Within HSE06 on r²SCAN geometries, an O atom (bonded to 1 In and 2 Ga; 2.46 Å from the defect) at an O vacancy holding one H (charge -1; as H on metal; the missing O was bonded to 2 In and 1 Ga; nearest metals Zn at 1.5 Å, In at 1.9 Å, Zn at 2.1 Å, Zn at 2.6 Å and Ga at 3.0 Å) in InGaZnO4 (amorphous, quench rate = 270 K/ps) (remark: such values missed their lab check; a learned potential made the glass; metals trap two of the electrons, and in HSE06 such forms are almost never as stable as charge +1; includes a lasting rearrangement of the glass) is found to have a C_Q(¹⁷O) of 4.83 MHz.